When an I atom (in I3Ti; bonded to Ti, and to 2 Ru of the surface; one of 2 alike) of reacted TiI4 (split into I3Ti (on Al and Ru) and I (on Al and Ru)) on clean RuAl(110) surface (coverage = 1.00/nm2) is calculated with RPBE ΔSCF on r²SCAN+rVV10 geometries (remark: its lab check passed, but had no case like this; other products may be lower), the I 3d5/2 XPS peak position on a Fermi-referenced binding-energy scale calibrated with one measured line is 619.82 eV.
When a Ga atom (bonded to 4 O; 3.98 Å from the defect) at interstitial H (charge -1; as H on metal; nearest metals Ga at 1.7 Å, Zn at 1.8 Å, Zn at 2.6 Å, In at 3.0 Å and Ga at 3.1 Å) in amorphous InGaZnO4 generated with a cooling rate of 270 K/ps is calculated with r2SCAN (remark: not checked against measurements; a learned potential made the glass; usually not the lowest form at this charge; without the cell's charged background, about 0.2 eV higher per unit of positive charge; with the core hole its sign may differ), the Ga 1s XPS binding energy shift (initial-state approximation) referenced to the mean of all Ga sites in the defect-free film is 0.04 eV and the initial-state Ga 1s core-level binding energy shift relative to the same atom in the defect-free structure is -0.09 eV.
When gaseous PI2 (name: phosphorus diiodide) is calculated with ωB97X-D3(BJ), the r(P-I) (center to ligand) is 2.387 angstrom and the I-P-I bond angle is 102 deg.
When the band of the rock of NH2 bonded to Si (mixed with the motion of the slab's own bonds; Si-N stretch of NH2 bonded to Si; 9 modes per cell) on α-cristobalite SiO2(101) with 4.9 NH2 per nm² (1.6 nm² cell) is calculated with r²SCAN+rVV10 (remark: not checked against measurements; one of several forms of this termination), the infrared intensity I_⊥ (per cell, field perpendicular to the surface plane) is 430 km/mol.
When V_N near the Si3N4/Si(001) interface (1.6 Å deep in the a-Si3N4 layer measured from interface 2, bonded to 3 Si) is calculated with HSE06 (remark: one site in one model; one charge is only metastable; the glass itself may hold the carrier; this method missed its lab check), the ε(+1/0) − E_VBM, Si is 2.11 eV, the (+1/0) charge transition level below the CBM of Si is -0.98 eV, the (+1/0) charge transition level above the a-Si3N4 VBM is 3.57 eV, the energy from the +1/0 transition level up to the amorphous Si3N4 CBM is 0.87 eV, the ε(+1/-1) − E_VBM, Si is 1.97 eV and the (+1/-1) charge transition level below the CBM of Si is -0.84 eV.
We ran scalar-relativistic r²SCAN on the Mn–Sr pair (neutral atoms, isolated) (putative electronic ground state) and found that its highest occupied molecular orbital (HOMO) energy at r = 2 Å is -3.16 eV, its highest occupied molecular orbital (HOMO) energy at r = 2.2 Å is -2.79 eV, its highest occupied molecular orbital (HOMO) energy at r = 2.4 Å is -2.50 eV, its highest occupied molecular orbital (HOMO) energy at r = 2.6 Å is -3.20 eV, its highest occupied molecular orbital (HOMO) energy at r = 2.8 Å is -2.99 eV and its highest occupied molecular orbital (HOMO) energy at r = 3 Å is -2.73 eV.
When CH3CH(O)CHN(CH2)CH2 adsorbate on NiSi2(111), Si-terminated is calculated with optB88-vdW//rev-vdW-DF2 (remark: the same calculation in rev-vdW-DF2 missed its lab check), the formation energy ΔE_f with respect to gaseous CH4, NH3, H2O and H2 is 3.65 eV.
When gaseous WCp(CO)2(NO) (name: dicarbonyl(cyclopentadienyl)(nitrosyl)tungsten) is calculated with ωB97M-V without VV10//ωB97X-D3(BJ), the dipole moment is 4.51 D.